DD-PBE0 gives rhombohedral CO<sub>2</sub> (carbon dioxide) (R-3m) (at p = 1 GPa) a calculated energy gap of 11.81 eV.
hybrid DFT (HSE06) predicts that monoclinic ordered SnSe<sub>0.6</sub>Te<sub>0.4</sub> (C2/m) (at p = 1.5 GPa) has a calculated energy gap of 0.00 eV.
DSH predicts that triclinic C<sub>6</sub>H<sub>16</sub>Al<sub>2</sub>Cl<sub>4</sub>N<sub>2</sub> (P-1) (at p = 0.5 GPa) has a calculated energy gap of 9.26 eV.
r2SCAN+rVV10 predicts that orthorhombic Ta<sub>2</sub>NbWSe<sub>8</sub> (Pmm2) (biaxial ε<sub>∥</sub> = +3%, (010) plane) has a calculated energy gap of 0.00 eV.
PBEsol+DMFT predicts that trigonal BaRuPtO<sub>6</sub> (P312) has a calculated energy gap of 0.00 eV.
hybrid DFT (HSE06) gives monoclinic PtSi<sub>2</sub>O<sub>4</sub> (P2<sub>1</sub>/c) (-1% uniaxial strain parallel to [100]) a calculated energy gap of 2.03 eV.
MN12-L predicts that rhombohedral CS<sub>14</sub> (R-3m) (at p = 6 GPa) has a calculated energy gap of 2.82 eV.
DFT (r2SCAN) predicts that tetragonal V<sub>5</sub>IrSi<sub>2</sub> (P-4m2) has a calculated energy gap of 0.00 eV.
optB88-vdW predicts that hexagonal ordered GaTe<sub>0.25</sub>Se<sub>0.75</sub> (P6<sub>3</sub>mc) (+0.5% uniaxial strain parallel to [1-100]) has a calculated energy gap of 0.34 eV.
hybrid DFT (HSE06) predicts that Pb2ZrTaO6 (Fm-3m) has a calculated energy gap of 0.00 eV.
DD-r2SCANH gives Cd2SiTe4 (I-42m) (on the lattice of Hg2SiTe4) a calculated energy gap of 2.38 eV.
DFT (r2SCAN) gives orthorhombic ordered Rb<sub>0.5</sub>K<sub>0.5</sub>NbO<sub>3</sub> (Amm2) a calculated energy gap of 2.60 eV.